Computed values

When YLuO₃ (space group No. 155) is calculated with HSE06 hybrid DFT, the calculated band gap is 6.01 eV. We ran PET-OMat-S (machine-learned potential) on Zr3Au6Fe2Co (space group C2/m) (on the lattice of Zr3Ir6Fe2Co) and found that its lowest optical phonon at the zone centre (negative if imaginary) is 50.41 cm⁻¹. We ran r2SCAN meta-GGA on Ga₃AlAs₂Bi₂ (space group No. 35) and found that its density is 6.143 g/cm³, its mean distance to the nearest neighbour is 2.560 Å, its lattice constant a is 8.478 Å, its lattice constant b is 8.480 Å, its lattice constant c is 6.046 Å and its mean distance from the Bi site to its 4 nearest neighbours is 2.693 Å. We ran rVV10 on NbWSe₄ (space group No. 10) and found that its volume is 22.2 Å³ per atom. When GeAlGaO₄ (space group No. 9) is calculated with DFT (PBEsol), the longitudinal speed of sound in a polycrystal is 4.588 km/s, the transverse speed of sound in a polycrystal is 2.591 km/s and the elastic Debye temperature is 354.8 K. We ran DFT (PBEsol) on In3Ga (space group I4/mmm) and found that its volume is 23.6 Å³ per atom. When stannite Cu2CdSnSe4 (space group I-42m) (-3.6% biaxial strain in the (100) plane) is calculated with DFT-LDA (remark: without LO-TO splitting), the top optical phonon is 235 cm⁻¹. We ran DFT (PBEsol) on ordered Pt₃Si₀.₅Ge₁.₅ (space group No. 12) ([100] axis strained uniaxially by +1.6%) and found that its lowest optical phonon at the zone centre (negative if imaginary) is 53.57 cm⁻¹. We ran r²SCAN+D3(BJ) on In₃GaTe₂Se₂ (space group No. 160) (under +2.25% shear between [11̄00] and [112̄0]) (remark: without LO-TO splitting) and found that its top optical phonon is 244 cm⁻¹. When NaYW₂O₈ (space group No. 82) is calculated with DFT (PBEsol), the lowest optical phonon at the zone centre (negative if imaginary) is 75.61 cm⁻¹, the mean electronic relative permittivity is 4.097, the long-wavelength refractive index (mean over directions) is 2.024 and the birefringence (extraordinary less ordinary index) is 0.013. We ran r2SCAN meta-GGA on Ag₂SiS₃ (space group No. 9) ([010] axis strained uniaxially by -2%) (remark: without LO-TO splitting) and found that its top optical phonon is 579 cm⁻¹. When Cu2InSnSb2 (space group R3m) (on the lattice of Au2InSnSb2) is calculated with HISS (remark: doubtful: it relaxed to a cell whose proportions differ from the given one's by over 8%), the density of states within about 0.2 eV of the Fermi level is 0.377 states/eV per atom.